Computed values

compound	space group	case	theory	remark	result
ZnS	Cm	Ge substituting for S (site 4 of 5), 1 in 20	HSE06	doubtful: it includes the strain energy of another functional's geometry	substitutional energy 4.7 eV
Ti₅Te₄	I4/m	point defect Vac_Ti⁰ (12-fold site), 27-atom host supercell, Ti-rich regime	r2SCAN	-	formation energy E_f 1.6 eV
SrCaTi₂F₁₂	R-3m	-	r2SCAN	-	CBM effective mass 5.33 m0
In₄Al₅Ga₃P₆As₆	P1	-	LDA	-	CBM effective mass 0.12 m0
PbTe₂(001) surface	Pnnm	4.7 Å thick film	r2SCAN	-	specific surface energy 0.1 J m⁻²
TiAu₃Zn₂	P4/mmm	point defect Li_Zn, 1 of 8 replaced	HSE06	doubtful: it includes the strain energy of another functional's geometry	substitutional energy -0.6 eV
La₂Pd₂Au₃(001) surface	C2/m	6.7 Å thick film	r²SCAN+SOC	-	work function φ 4.6 eV
ordered InP₀.₅As₀.₅(110) surface	P4/mmm	11.1 Å thick film	PET-OMAD-S (machine-learned potential)	-	specific surface energy 0.4 J m⁻²